compound & space group & case & theory & result \\
\hline
monoclinic tritin tetroxide & P2$_{1}$/c & biaxially strained by +3% in the (100) plane, cell otherwise fixed & r2SCAN+rVV10 & strain energy per atom 14.06 meV/atom; half-trace of the in-plane stress tensor (compression negative) 4.719 GPa \\
tetragonal InAlP$_{2}$ & P$\bar{4}$m2 & uniaxial [001] strain of +3%, laterally clamped & MACE-MPA-0 (machine-learned potential) & strain energy per atom 7.442 meV/atom; axial stress under uniaxial loading (tensile positive) 3.280 GPa \\
rhombohedral graphite (carbon) & - & uniaxially strained by -0.5% along [11$\bar{2}$0] & DFT (LDA) & strain energy per atom 1.052 meV/atom; axial stress under uniaxial loading (tensile positive) -5.522 GPa \\
rhombohedral Cs$_{2}$Rb$_{2}$KCuSb$_{2}$ & R$\bar{3}$m & biaxially strained by +2% in the (10$\bar{1}$0) plane, cell otherwise fixed & DFT-r2SCAN & strain energy per atom 3.472 meV/atom; half-trace of the in-plane stress tensor (compression negative) 0.686 GPa \\
orthorhombic manganese tetraboride & Immm & +1.2% isotropic strain within the (100) plane & PET-OMat-S (machine-learned potential) & strain energy per atom 4.214 meV/atom; half-trace of the in-plane stress tensor (compression negative) 7.431 GPa \\
cubic Mg$_{6}$Si$_{2}$NF & Fm$\bar{3}$m & +0.8% isotropic strain within the (111) plane & DFT-r2SCAN & strain energy per atom 0.964 meV/atom; half-trace of the in-plane stress tensor (compression negative) 1.222 GPa \\
rhombohedral rubidium dibromoiodide & R$\bar{3}$m & uniaxially strained by -1.2% along [0001] & DFT-r2SCAN & strain energy per atom 0.200 meV/atom; axial stress under uniaxial loading (tensile positive) -0.104 GPa \\
trigonal TiRuPt$_{2}$Si$_{5}$ & P3m1 & uniaxially strained by +0.75% along [0001] & MACE-MPA-0 (machine-learned potential) & strain energy per atom 0.406 meV/atom; axial stress under uniaxial loading (tensile positive) 1.079 GPa \\
rhombohedral As$_{2}$SSe$_{2}$ & R$\bar{3}$m & uniaxially strained by -1.2% along [11$\bar{2}$0] & PET-OMat-S+D3(BJ) (machine-learned potential) & strain energy per atom 0.824 meV/atom; axial stress under uniaxial loading (tensile positive) -1.002 GPa \\
orthorhombic CaZrO3 & Pnma & +1.6% biaxial strain in the (010) plane & DFT-r2SCAN & strain energy per atom 6.826 meV/atom; half-trace of the in-plane stress tensor (compression negative) 5.417 GPa \\
rhombohedral Cs$_{4}$CdSc$_{2}$Cl$_{12}$ & R$\bar{3}$m & +2.25% [11$\bar{2}$0]/[1$\bar{1}$00] shear strain & DFT-PBEsol & strain energy per atom 0.554 meV/atom; shearing stress 0.272 GPa \\
3C-silver & - & +0.75% isotropic strain within the (110) plane & SevenNet-0 (machine-learned potential) & strain energy per atom 0.553 meV/atom; half-trace of the in-plane stress tensor (compression negative) 0.656 GPa \\